Calculated properties

Formula  System  Functional  Remark  Result
water attack on the Si-O bond of Si(OH)2F-OH, assisted by H3PO4, in aqueous solution  3 additional explicit H₂O, etchant at 1 mol L⁻¹, associative reaction path  ωB97M-V/C-PCM//B3LYP-D4  this method missed its lab check  G(reactant complex) − G(separated reactants) at 25 °C 15.1 kJ/mol; ΔG of TS1 for Si-O bond formation at 25 °C with respect to the separate reactants 34.4 kJ/mol; free energy of intermediate 1 (adduct) at 25 °C with respect to the separated reactants 31.4 kJ/mol; free energy of intermediate 2 (an adduct) with respect to the isolated reactants at 25 °C 53.1 kJ/mol; ΔG‡ for H transfer via TS3 measured from the separated reactants at 25 °C 62.0 kJ/mol; relative free energy ΔG of the adduct INT3 at 25 °C with the separated reactants as reference 31.0 kJ/mol
aqueous oxidation of the Si-H bond of SiH(CH3)2-H (a cluster model of hydrogen-rich SiC or SiCO) by HO2⁻  oxidation in a single elementary step, 1 molar etchant, 3 more waters included explicitly  LC-ωPBE-D3(BJ)/SMD//B3LYP-D4  this method missed its lab check  G(reactant complex) − G(separated reactants) at 25 °C 16.2 kJ/mol; free-energy barrier relative to infinitely separated reactants, Si-O forms, H-O forms, Si-H breaks, O-O breaks, H transfer, 25 °C 112.5 kJ/mol; Gibbs free energy of the product complex relative to the separated reactants at 25 °C -426.2 kJ/mol
aqueous cleavage of the Si-O bond of SiF-O at a corner of the cage Si4O6, whose other corners bear H (a cluster model of SiO2) by water (helped by H3PO4)  3 additional explicit H₂O, etchant at 1 mol L⁻¹, associative reaction path  PBE0-D3(BJ)/SMD//B3LYP-D4  this method missed its lab check  G(reactant complex) − G(separated reactants) at 25 °C 24.0 kJ/mol; ΔG of TS1 for Si-O bond formation at 25 °C with respect to the separate reactants 36.2 kJ/mol; free energy of intermediate 1 (adduct) at 25 °C with respect to the separated reactants 21.2 kJ/mol; relative Gibbs energy of TS2 (2 H transfers, 25 °C, separated reactants = 0) 33.3 kJ/mol; free energy of intermediate 2 (an adduct) with respect to the isolated reactants at 25 °C 20.8 kJ/mol; Gibbs energy ΔG at 25 °C of transition state 3 (silicon–oxygen bond cleavage accompanied by hydrogen transfer) referenced to infinitely separated reactants 20.6 kJ/mol
Si–O cleavage reaction Si(CH3)2(OH)–OSi(OH)3 + F⁻ + NH4⁺ in water (cluster model of low-k OSG)  3 more waters included explicitly, 1 mol dm⁻³ etchant with its components already associated, proceeds associatively  ωB97M-V/C-PCM//B3LYP-D4  this method missed its lab check  G(reactant complex) − G(separated reactants) at 25 °C 1.5 kJ/mol; ΔG of TS1 for Si-F bond formation at 25 °C with respect to the separate reactants 67.0 kJ/mol; relative Gibbs energy of the intermediate adduct (25 °C, separated reactants taken as zero) 48.7 kJ/mol; relative Gibbs energy of TS2 (Si-O cleavage and H transfer, 25 °C, separated reactants = 0) 64.2 kJ/mol; Gibbs free energy of the product complex relative to the separated reactants at 25 °C 25.0 kJ/mol
peroxyacetic acid/HF oxidation of the Ge-H bond in the SiGe cluster model GeH(SiH3)2-H, in water  3 more explicit waters, c(etchant) = 1 mol/L, etchant preassembled, oxidation in one step  PBE0-D3(BJ)/SMD//B3LYP-D4  this method missed its lab check  G(reactant complex) − G(separated reactants) at 25 °C 25.0 kJ/mol; Gibbs free energy of activation relative to the separated reactants at 25 °C (Ge–O and H–O forming, Ge–H and O–O breaking, 2 H transferred) 97.7 kJ/mol; Gibbs free energy of the product complex relative to the separated reactants at 25 °C -338.8 kJ/mol
aqueous cleavage of the Ti-N bond of Ti(OOH)(OH)2-NHTi(OH)3 (a cluster model of titanium nitride in peroxide) by water  +3 explicit H2O, pure H2O, hydrolysis  LC-ωPBE-D3(BJ)/SMD//B3LYP-D4  this method missed its lab check; includes the metal's uptake of water; the metal may hold too few waters; forms with a further bridge, which can be much lower, were left out  G(reactant complex) − G(separated reactants) at 25 °C -11.9 kJ/mol; free-energy level of the transition state relative to the separated reactants, Ti-N bond scission with H transfer, 25 °C 19.2 kJ/mol; Gibbs free energy of the product complex relative to the separated reactants at 25 °C -86.7 kJ/mol
OH⁻ attack on the Si-O bond of Si(OH)3-OH in water  6 additional explicit H₂O, etchant at 1 mol L⁻¹, associative reaction path  r2SCAN-D4/SMD//B3LYP-D4  this method missed its lab check  G(reactant complex) − G(separated reactants) at 25 °C -22.2 kJ/mol; ΔG_TS1 referenced to the separate reactants (Si–O bond making and H transfer, T = 25 °C) 33.0 kJ/mol; relative Gibbs energy of the intermediate adduct (25 °C, separated reactants taken as zero) 6.2 kJ/mol; relative Gibbs energy of TS2 (Si-O cleavage and H transfer, 25 °C, separated reactants = 0) 36.3 kJ/mol; Gibbs free energy of the product complex relative to the separated reactants at 25 °C -22.6 kJ/mol
Ge-Si bond oxidation in an aqueous medium with ClO⁻ as the oxidant (SiGe represented by a GeH3-SiH3 cluster)  oxidation in a single elementary step, 1 molar etchant, 3 more waters included explicitly  r2SCAN-D4/SMD//B3LYP-D4  this method missed its lab check  G(reactant complex) − G(separated reactants) at 25 °C 30.2 kJ/mol; Gibbs energy of the transition state relative to the separated reactants (Ge-O forms, Si-O forms, Ge-Si breaks and O-Cl breaks, 25 °C) 31.8 kJ/mol; Gibbs free energy of the product complex relative to the separated reactants at 25 °C -364.3 kJ/mol
cleavage of the In–As bond by aqueous OH⁻ in the In(OH)2(H2O)-AsH2 cluster model of InAs  no additional explicit H2O molecules, 1 mol/L etchant, hydrolytic route  DLPNO-CCSD(T)/CBS//B3LYP-D4 plus ωB97M-V/SMD solvation  this method missed its lab check; includes the metal's uptake of water; the metal may hold too few waters; with so few waters the separated reactants lie too high, so the etchant seems too reactive  G(reactant complex) − G(separated reactants) at 25 °C -76.6 kJ/mol; free energy of activation for step 1 (In-As bond rupture with In-O bond formation) relative to the separate reactants at 25 °C 30.4 kJ/mol; Gibbs energy of the intermediate with respect to the separated reactants at 25 °C, broken-bond species with no new non-water group on the metal 27.0 kJ/mol; Gibbs energy ΔG of transition state 2 (transfer of hydrogen) relative to the infinitely separated reactants at 25 °C 29.1 kJ/mol; Gibbs free energy of the product complex relative to the separated reactants at 25 °C -35.7 kJ/mol
H3O⁺-promoted hydrolysis of the Si–H bond of SiH3-H in aqueous acid  3 additional explicit water molecules, 1 M etchant, direct pathway without adduct formation  ωB97M-V/C-PCM//B3LYP-D4  this method missed its lab check; probably too high, as the hydronium must stay beside the bond  G(reactant complex) − G(separated reactants) at 25 °C 37.4 kJ/mol; Gibbs free energy of activation for Si–O bond formation, Si–H bond cleavage and 3 H transfers at 25 °C relative to the separated reactants 128.6 kJ/mol; Gibbs free energy of the product complex relative to the separated reactants at 25 °C -15.6 kJ/mol
the aqueous cleavage of the Si-Si bond of Si(SiH3)F2-SiH3 (a cluster model of silicon) by OH⁻  4 further explicit waters, etchant at 1 mol/L, associative path  DLPNO-CCSD(T)/CBS//B3LYP-D4 plus ωB97M-V/SMD solvation  this method missed its lab check  G(reactant complex) − G(separated reactants) at 25 °C 27.7 kJ/mol; free energy of TS1 with respect to the isolated reactants at 25 °C (Si–O formation with 2 H transfers) 31.9 kJ/mol; relative Gibbs energy of the intermediate adduct (25 °C, separated reactants taken as zero) -46.0 kJ/mol; ΔG‡ measured from the separated reactants at 25 °C (TS2: Si–Si scission and H transfer) -6.6 kJ/mol; Gibbs free energy of the product complex relative to the separated reactants at 25 °C -165.3 kJ/mol
the aqueous cleavage of the Ti-O bond of TiF3-OTi(OH)3 (a cluster model of TiO2) by OH⁻  3 further explicit waters, etchant at 1 mol/L, hydrolysis  LC-ωPBE-D3(BJ)/SMD//B3LYP-D4  this method missed its lab check; includes the metal's uptake of water; the metal may hold too few waters; forms with a further bridge, which can be much lower, were left out  G(reactant complex) − G(separated reactants) at 25 °C -81.5 kJ/mol; Gibbs free energy of the product complex relative to the separated reactants at 25 °C -58.3 kJ/mol
the aqueous cleavage of the Si-Si bond of Si(OH)3-Si(GeH3)3 (a cluster model of SiGe) by HF  3 further explicit waters, etchant at 1 mol/L, associative path  PBE0-D3(BJ)/SMD//B3LYP-D4  this method missed its lab check  G(reactant complex) − G(separated reactants) at 25 °C 11.6 kJ/mol; ΔG_TS1 referenced to the separate reactants (Si–F bond making and H transfer, T = 25 °C) 54.0 kJ/mol; free energy of intermediate 1 (adduct) at 25 °C with respect to the separated reactants 35.0 kJ/mol; ΔG‡ of TS2 (Si–Si scission, 25 °C) measured from the separated reactants 57.9 kJ/mol; relative Gibbs energy ΔG of INT2 (bond cleaved, incoming group bound to the central atom, 25 °C, separated reactants as zero) 35.3 kJ/mol; ΔG‡ of TS3 (step with 3 H transfers) with respect to the separated reactants at 25 °C 40.6 kJ/mol
the aqueous cleavage of the Si-O bond of Si(OH)F2-OSi(OH)3 (a cluster model of SiO2) by two HF  3 further explicit waters, etchant at 1 mol/L, its parts already together, associative path  LC-ωPBE-D3(BJ)/SMD//B3LYP-D4  this method missed its lab check  G(reactant complex) − G(separated reactants) at 25 °C 14.6 kJ/mol; ΔG of TS1 for Si-F bond formation at 25 °C with respect to the separate reactants 37.8 kJ/mol; free energy of intermediate 1 (adduct) at 25 °C with respect to the separated reactants 8.9 kJ/mol; relative Gibbs energy of TS2 (3 H transfers, 25 °C, separated reactants = 0) 18.2 kJ/mol; free energy of intermediate 2 (an adduct) with respect to the isolated reactants at 25 °C 13.6 kJ/mol; ΔG(25 °C) for separated reactants → TS3 (H transfer accompanying Si–F formation) 33.8 kJ/mol
the aqueous cleavage of the Ge-Si bond of GeH(SiH3)(OH)-SiH3 (a cluster model of SiGe) by NH2O⁻  3 further explicit waters, etchant at 1 mol/L, direct path with no adduct  ωB97M-V/SMD//B3LYP-D4  this method missed its lab check  G(reactant complex) − G(separated reactants) at 25 °C 2.8 kJ/mol; Gibbs free energy of the intermediate (bond cleaved, new group on the central atom) relative to the separated reactants at 25 °C 69.7 kJ/mol; Gibbs energy ΔG of transition state 2 (transfer of hydrogen) relative to the infinitely separated reactants at 25 °C 82.0 kJ/mol; Gibbs free energy of the product complex relative to the separated reactants at 25 °C -9.5 kJ/mol
the aqueous cleavage of the In-O bond of InCl2(H2O)-OIn(OH)2(H2O) (a cluster model of In2O3) by H2O2 (keeping its O-O bond)  3 further explicit waters, etchant at 1 mol/L, a path on which the metal first binds the new group  LC-ωPBE-D3(BJ)/SMD//B3LYP-D4  this method missed its lab check; includes the metal's uptake of water; the metal may hold too few waters; forms with a further bridge, which can be much lower, were left out  G(reactant complex) − G(separated reactants) at 25 °C -35.5 kJ/mol; ΔG of TS1 for In-O bond formation at 25 °C with respect to the separate reactants -19.2 kJ/mol; ΔG for forming the first intermediate, with the bond unbroken and a new non-water ligand on the metal, from the separate reactants at 25 °C -37.0 kJ/mol; Gibbs free energy change at 25 °C from the separated reactants to the second intermediate, with the bond intact and a new non-water ligand on the metal center -33.9 kJ/mol; TS3 free energy vs. free reactants (In-O bond rupture, 25 °C) -1.1 kJ/mol; Gibbs free energy of the product complex relative to the separated reactants at 25 °C -15.8 kJ/mol
the aqueous cleavage of the Si-O bond of Si(CH3)(OH)2-OSiH3 (a cluster model of a low-k organosilicate) by water  2 further explicit waters, in pure water, associative path  LC-ωPBE-D3(BJ)/SMD//B3LYP-D4  this method missed its lab check  G(reactant complex) − G(separated reactants) at 25 °C 18.2 kJ/mol; free energy of TS1 with respect to the isolated reactants at 25 °C (Si–O formation with 2 H transfers) 109.8 kJ/mol; free energy of intermediate 1 (adduct) at 25 °C with respect to the separated reactants 110.1 kJ/mol; free energy of intermediate 2 (an adduct) with respect to the isolated reactants at 25 °C 60.8 kJ/mol; ΔG(separated reactants → TS3, 25 °C) for Si–O cleavage coupled with 3 H transfers 115.9 kJ/mol; Gibbs free energy of the product complex relative to the separated reactants at 25 °C 31.4 kJ/mol
reaction of Si(OH)3–NHSi(CH3)3 (model compound for SiCN) with HF and the H3O⁺ ion that cleaves the Si–N linkage in water  3 more waters included explicitly, 1 mol dm⁻³ etchant with its components already associated, proceeds associatively  ωB97M-V/SMD//B3LYP-D4  this method missed its lab check  G(reactant complex) − G(separated reactants) at 25 °C -9.3 kJ/mol; ΔG of TS1 for Si-F bond formation at 25 °C with respect to the separate reactants 7.9 kJ/mol; relative Gibbs energy of the intermediate adduct (25 °C, separated reactants taken as zero) -40.2 kJ/mol; free energy of the second transition state (Si–N bond breaking) relative to the isolated reactants at 25 °C -9.5 kJ/mol; Gibbs free energy of the product complex relative to the separated reactants at 25 °C -93.6 kJ/mol
cleavage of the In–N bond by aqueous OH⁻ in the In(OH)F(H2O)-NHIn(OH)2(H2O) cluster model of InN  hydrolysis reaction, 3 additional explicit waters, etchant concentration 1 mol/L  ωB97M-V/C-PCM//B3LYP-D4  this method missed its lab check; includes the metal's uptake of water; the metal may hold too few waters; forms with a further bridge, which can be much lower, were left out  G(reactant complex) − G(separated reactants) at 25 °C -95.7 kJ/mol; Gibbs free energy of the product complex relative to the separated reactants at 25 °C -107.8 kJ/mol
cleavage of the Ge–Ge bond in Ge(GeH3)(OH)2-GeH3 (Ge cluster model) by HF in aqueous solution  6 additional explicit H₂O, etchant at 1 mol L⁻¹, associative reaction path  LC-ωPBE-D3(BJ)/SMD//B3LYP-D4  this method missed its lab check  G(reactant complex) − G(separated reactants) at 25 °C 20.4 kJ/mol; ΔG of TS1 for Ge-F bond formation at 25 °C with respect to the separate reactants 64.5 kJ/mol; free energy of intermediate 1 (adduct) at 25 °C with respect to the separated reactants 55.0 kJ/mol; ΔG‡ of TS2 (Ge–Ge scission, 25 °C) measured from the separated reactants 147.0 kJ/mol; relative Gibbs energy ΔG of INT2 (bond cleaved, incoming group bound to the central atom, 25 °C, separated reactants as zero) 140.7 kJ/mol; Gibbs free energy of the product complex relative to the separated reactants at 25 °C 8.5 kJ/mol
aqueous Si-O scission with F⁻ as the etching species (SiF3-OSiH3 cluster for SiO2)  A-type (associative) path, +1 explicit H2O, 1 M etchant  DLPNO-CCSD(T)/CBS//B3LYP-D4 plus ωB97M-V/SMD solvation  this method missed its lab check; with so few waters the separated reactants lie too high, so the etchant seems too reactive  G(reactant complex) − G(separated reactants) at 25 °C 27.3 kJ/mol; free energy of intermediate 1 (adduct) at 25 °C with respect to the separated reactants -46.8 kJ/mol; G(TS2) − G(separated reactants) for the Si–F bond-forming and H-transfer step at 25 °C 26.7 kJ/mol; free energy of intermediate 2 (an adduct) with respect to the isolated reactants at 25 °C -54.0 kJ/mol; ΔG‡ for H transfer via TS3 measured from the separated reactants at 25 °C 10.4 kJ/mol; relative free energy ΔG of the adduct INT3 at 25 °C with the separated reactants as reference -29.9 kJ/mol
cleavage of the Ge–Si bond by aqueous OH⁻ in the Ge(SiH3)(OH)F-SiH3 cluster model of SiGe  3 additional explicit H₂O, etchant at 1 mol L⁻¹, associative reaction path  ωB97M-V/C-PCM//B3LYP-D4  this method missed its lab check  G(reactant complex) − G(separated reactants) at 25 °C -1.2 kJ/mol; ΔG_TS1 referenced to the separate reactants (Ge–O bond making and H transfer, T = 25 °C) 4.4 kJ/mol; free energy of intermediate 1 (adduct) at 25 °C with respect to the separated reactants -23.5 kJ/mol; free energy of the second transition state (Ge–Si bond breaking) relative to the isolated reactants at 25 °C 61.9 kJ/mol; relative Gibbs energy ΔG of INT2 (bond cleaved, incoming group bound to the central atom, 25 °C, separated reactants as zero) 55.3 kJ/mol; ΔG‡ for H transfer via TS3 measured from the separated reactants at 25 °C 63.3 kJ/mol
the aqueous cleavage of the Hf-O bond of Hf(OH)3-OHf(OH)3 (a cluster model of HfO2) by H3PO4  3 further explicit waters, etchant at 1 mol/L, a path on which the metal first binds the new group  ωB97M-V/SMD//B3LYP-D4  this method missed its lab check; includes the metal's uptake of water; the metal may hold too few waters; forms with a further bridge, which can be much lower, were left out  G(reactant complex) − G(separated reactants) at 25 °C -109.7 kJ/mol; ΔG of TS1 for Hf-O bond formation at 25 °C with respect to the separate reactants -94.5 kJ/mol; relative Gibbs energy ΔG of the intermediate (bond uncleaved, incoming non-water group bound to the metal, 25 °C, separated reactants as zero) -153.8 kJ/mol; free energy of the second transition state (Hf–O bond breaking) relative to the isolated reactants at 25 °C -109.6 kJ/mol; Gibbs free energy of the product complex relative to the separated reactants at 25 °C -111.9 kJ/mol
breaking of the silicon-silicon bond in Si(OH)3-SiH(SiH3)2 (a molecular model of silicon) by the OH⁻ ion in water  3 additional explicit H₂O, etchant at 1 mol L⁻¹, associative reaction path  ωB97M-V/C-PCM//B3LYP-D4  this method missed its lab check  G(reactant complex) − G(separated reactants) at 25 °C -18.6 kJ/mol; ΔG_TS1 referenced to the separate reactants (Si–O bond making and H transfer, T = 25 °C) 30.8 kJ/mol; free energy of intermediate 1 (adduct) at 25 °C with respect to the separated reactants 6.5 kJ/mol; relative Gibbs energy ΔG of INT2 (bond cleaved, incoming group bound to the central atom, 25 °C, separated reactants as zero) -53.5 kJ/mol; ΔG‡ for H transfer via TS3 measured from the separated reactants at 25 °C -35.2 kJ/mol; Gibbs free energy of the product complex relative to the separated reactants at 25 °C -105.0 kJ/mol